{"formula": "La12Si5Bi", "sg": "Immm", "xc": "DFT (r2SCAN)", "calculated band gap with SOC [eV]": 0.00}